Computed values

| Compound | Symmetry | System | Functional | Remark | Result |
|---|---|---|---|---|---|
| amorphous Ga-Zn-O with Ga:Zn = 1:2 | - | Zn atom (neighbours O at 1.91, 2.00 and 2.09 Å; nearest metal Zn at 2.61 Å; 2.27 Å from the defect) at an O vacancy holding one H (charge 0; as H on metal; the missing O was bonded to 1 Ga and 3 Zn; nearest metals Ga at 2.0 Å, Zn at 2.0 Å, Zn at 2.3 Å, Zn at 2.4 Å and Ga at 3.6 Å) | LAK on r2SCAN geometries | not checked against measurements; a learned potential made the glass; the isotropic part lacks core polarization; this form is never the stable one in HSE06 | A_iso(⁶⁷Zn) 309 MHz; principal value of A(⁶⁷Zn) with the smallest magnitude 295 MHz; ⁶⁷Zn HFC tensor principal value of intermediate magnitude 296 MHz; largest-magnitude principal value of the ⁶⁷Zn hyperfine tensor 335 MHz |
| isolated In adatom on H-covered Ru(0001) (1 ML H, fcc sites) | - | - | transition-state theory on r2SCAN+rVV10 | this method missed its lab check on barriers | site-to-site jump frequency per path along the easiest direction at 25 °C 5.5e+10 s⁻¹ |
| OH-terminated α-Al₂O₃(0001) with a bridging-OH coverage of 15.3 per nm² | - | reaction O-H* + O-Hf(OH)3* → (O)2Hf(OH)2* + H2O (condensation; following O-H* + HfCl4 → O-HfCl3* + HCl and then O-HfCl3* + H2O → O-HfCl2(OH)* + HCl and then O-HfCl2(OH)* + H2O → O-HfCl(OH)2* + HCl and then O-HfCl(OH)2* + H2O → O-Hf(OH)3* + HCl; the grafted Hf is bonded to one O and two OH of the surface), 1.37 nm² cell | HSE06-D3(BJ)//r2SCAN+rVV10 | not checked against measurements | reaction energy to separated products at the most favourable site found 1.02 eV |
| MoOF₄* → MoOF₃* + F* on Mo(110) precovered with 10.7 Si/nm² | - | 1.12 nm² cell | rev-vdW-DF2 | - | length of the breaking Mo-F bond in the transition state 2.38 Å; abs(ν_imag) at the TS, rigid slab 16 cm-1; net QTAIM charge on the adsorbate in the transition state -0.83 e; zero-point vibrational energy correction to the forward reaction barrier 0.00 eV |
| polar orthorhombic (Pca21) Hf0.5Zr0.5O2 with Gd on 12.5% of the cation sites and F on 6.25% of the anion sites | - | stress-free, one quasi-random Hf14Zr14Gd4O60F4 cell, single domain, axis 1 the long one and 3 along the polarization as counted from fluorite | PBEsol | not checked against measurements | C44 79 GPa; C55 78 GPa; C66 110 GPa |
| c-Ge (Fd-3m) containing 1.4×10²¹ Mg atoms per cm³ on lattice sites (3.12 at.%) | - | periodic array of neutral dopants, at the undoped r2SCAN lattice, no spin-orbit coupling, conduction band edge taken at L | TASK on r2SCAN geometries | the same calculation in HSE06 missed its lab check | increase in the optical gap ΔEg,opt (undoped host, equal hole density in jellium) 1.373 eV; hole optical mass in the jellium-doped pure host at equal carrier density 0.345 m0; unscreened intraband plasma energy ħω_p of the undoped host cell charged with an equal number of holes in jellium 3.31 eV |
| AlN(0001) slab with its topmost Al atoms present as 75% Al–OH and 25% Al–H₂O | - | band of the bend of OH bonded to Al (mixed with the torsion of OH2 bonded to Al; Al-O stretch of OH bonded to Al; the lower in wavenumber of 2 such; 5 modes per cell), 1.0 nm² cell | PBEsol | the slab has an unscreened polarization field | ω_harm (intensity-weighted mean) 817 cm-1 |
| reactant complex of the gas-phase reaction MoCp2 + Si(OH)(NH2)3 → MoH(OSi(NH2)3)Cp2 | - | triplet; second reactant: a molecular model of a silanol on nitride; surface modeled: silicon nitride | PW6B95-D3(BJ)//ωB97X-D3(BJ) | not checked against measurements | enthalpy relative to the separated reactants at 298 K -29.2 kJ/mol |
| reaction Rh(EtCp)* + O* → Rh(cyclo[C(CHCH3)CHCHCHCH])* + OH* on Rh(100) | - | - | RPBE//rev-vdW-DF2 | the barrier may be too low, as DFT didn't follow the whole path | ETS − EIS, with the reactants adsorbed separately as the initial state 0.96 eV |
| the transition state of the gas-phase abstraction SiH(N(CH3)2)3 + CH3 → Si(N(CH3)2)3 + CH4 | - | doublet path | ωB97X-D3(BJ) | - | breaking silicon–hydrogen bond distance 1.64 Å; Mayer bond order (MBO) of the Si–H bond being broken 0.69; d(C–H) of the forming bond 1.54 Å; Mayer bond index for the forming C-H bond 0.35 |
| gas-phase dissociative electron attachment e⁻ + Si(OMe)3(Me-amd) → Si(OMe)3 + Me-amd⁻ | - | Me-amd: N,N'-dimethylacetamidinato | B2GP-PLYP-D3(BJ)//ωB97X-D3(BJ) | not checked against measurements | thermodynamic threshold (T = 0 K) 2.72 eV |
| gas-phase protolysis TiCpCl3 + HCOOH → Ti(HCOO)Cl3 + CpH | - | - | transition-state theory with Eckart tunneling on ωB97M-V//ωB97X-D3(BJ) | this method missed its lab check on rates | high-pressure-limit log₁₀(reaction efficiency per collision) at 100 °C -24.9; high-pressure-limit log₁₀(reaction efficiency per collision) at 200 °C -21.1; high-pressure-limit log₁₀(reaction efficiency per collision) at 300 °C -18.5; high-pressure-limit log₁₀(reaction efficiency per collision) at 400 °C -16.7 |
| lanthanum-doped HfO₂, antipolar orthorhombic phase (Pbca), 6.25% of cation sites doped, 1.56% of oxygen sites vacant as compensation | - | clamped to the polar phase's (001) plane at 0% biaxial strain, in its own lowest orientation, one quasi-random Hf30La2O63 cell | r2SCAN+rVV10 | - | V/N_cation 33.71 Å^3; in-plane film stress, averaged over the two in-plane directions (tensile > 0) 1.7 GPa |
| hafnon (HfSiO₄) | - | Ti_Hf–V_Hf center, in its lowest form at each charge | DD-r2SCAN | not checked against measurements | lowest eigenvalue of the elastic dipole tensor in charge state -2, with the Fermi level at the VBM (positive for lattice expansion) -9.1 eV; median eigenvalue of Pij for q = -2 and EF = Ev (positive = lattice expansion) 3.7 eV; elastic dipole tensor, max. principal value (q = -2, EF at VBM, > 0 for expansion) 6.1 eV |
| α-cristobalite SiO₂(101) surface with 4.9 single silanol groups/nm² | - | reaction O-Si(OEt)3* + H2O2 → O-Si(OEt)2(OOH)* + EtOH (co-reactant's ligand exchange; following O-H* + Si(OEt)4 → O-Si(OEt)3* + EtOH; the grafted Si is bonded to one O of the surface), 1.63 nm² cell | HSE06-D3(BJ)//r2SCAN+rVV10 | not checked against measurements | E(pre-reaction complex) − E(surface) − E(gas-phase reactant) -0.62 eV; reaction energy from separated reactants to separated products 0.49 eV; reaction energy at the best site found, after byproduct desorption and relative to the separated reactants 0.16 eV; reaction energy from isolated reactants to adsorbed products (before desorption) -0.37 eV; volatile by-product desorption energy 0.86 eV |
| F/NH-terminated a-Si₃N₄ (4.3 F/nm², 4.3 NH/nm²) | - | etch step ClF3(g) → ClF2 (on a further N) + F (on the site's own Si), with none of the surface's bonds parted (the first reaction of ClF3 near the Si-N back bond of (*N)SiF3; once the site has reacted with 2 HF), at a site with one Si that starts bonded to F at 1.57, F at 1.58, F at 1.58 and N at 1.67 Å, 1.16 nm² cell | HSE06-D3(BJ)//r2SCAN+rVV10 | its edge-sharing tetrahedra may be unusually reactive; one patch of a glass that a learned potential made; one site of one small amorphous model; the product is barely a minimum; the surface is metastable, as it has a lower form | calculated bandgap of the thin slab with surface states in the adsorbed-product configuration 3.14 eV |
| Br atom transfer from adsorbed MoOBr₃ to the Si-terminated Mo₅Si₃(110) surface, leaving MoOBr₂* | - | - | rev-vdW-DF2 | this method puts whole depositions too far uphill | reaction energy for separately adsorbed reactants and products -0.88 eV |
| SnSSe-on-HfSe₂ bilayer, AbC BcA stacked, with the SnSSe layer ordered S-Sn-Se upward | - | sites lettered from the bottom, anions in capitals, strained to a common lattice | rev-vdW-DF2 with spin-orbit coupling | not checked against measurements; rough, as the gap is nearly or fully closed | calculated bandgap 0.02 eV |
| WC | P-6m2 | WC-type structure, in compression along [2-1-10], other stresses relaxed | r²SCAN | - | lowest normal-mode frequency of a small supercell at 20% compression strain (center-of-mass translations omitted, negative for an unstable mode) 3.16 THz |
| Cu | Fm-3m | Co impurity on the (111) surface, unreconstructed, with the B step (close-packed, with a triangular microfacet), on the vicinal (332) surface with terraces 11.7 Å wide, one Co per 7.6 Å of step | RPBE on rescaled PBEsol geometries | the same calculation in r2SCAN+rVV10 missed its lab check | step binding energy (most stable step site vs. most stable terrace site, positive if the step is favored) 0.13 eV; change in step formation energy per unit length when Co moves from a terrace site to a step site -17 meV/Å; log10 of the step-to-terrace site occupancy ratio (most stable site of each, dilute Boltzmann estimate at 25 °C) 2.2; log10 of the step-to-terrace site occupancy ratio (most stable site of each, dilute Boltzmann estimate at 200 °C) 1.4; log10 of the step-to-terrace site occupancy ratio (most stable site of each, dilute Boltzmann estimate at 400 °C) 1.0 |
| HF-mediated In–P bond scission in the InP model cluster In(OH)₂(H₂O)-PH₂ in water | - | 2 further explicit waters, etchant at 1 mol/L, an alternative to the lowest path found, a path on which the metal first binds the new group | PBE0-D3(BJ)/SMD//B3LYP-D4 | this method missed its lab check; the metal has fewer neighbors than in many solids, so may react far more easily than its film; the metal may hold too few waters; ωB97M-V's barriers on metals are below measured ones | Gibbs free energy barrier at 25 °C (largest rise from the reactants or any preceding minimum) 85.1 kJ/mol |
| gaseous Zr(NMe2)4 | - | name: tetrakis(dimethylamido)zirconium (TDMAZ) | G0W0@ωB97X-D3(BJ)//ωB97X-D3(BJ) | not checked against measurements | ionisation energy of occupied level 1, counted from the highest, degenerate levels grouped 7.7 eV; ionisation energy of occupied level 2, counted from the highest, degenerate levels grouped 8.3 eV; ionisation energy of occupied level 3, counted from the highest, degenerate levels grouped 10.7 eV; ionisation energy of occupied level 4, counted from the highest, degenerate levels grouped 11.0 eV; ionisation energy of occupied level 5, counted from the highest, degenerate levels grouped 12.8 eV; ionisation energy of occupied level 6, counted from the highest, degenerate levels grouped 13.6 eV |
| YF₃(010) carrying one additional YF₃ formula unit | - | reaction Y* + F* + Hhfac(g) → Y(hfac)* + HF(g) at the added Y atom (originally bonded to 6 F), 1.66 nm² cell | ωB97M-V//r2SCAN+rVV10 | not checked against measurements | reaction energy for uptake of the ligand -0.62 eV |
| interfacial In at coincident Cu(111)/Ti(0001) | - | substituting on the most open Cu site, one solute atom per 0.66 nm², matched at 4:3 surface cells, rotated by 30°, Ti strained by -0.6% and -0.6% | r²SCAN | not checked against measurements; an idealized interface, with no sites tried inside the Ti | solute segregation energy, referenced to a substitutional site in bulk Cu (negative values favour segregation) -0.11 eV |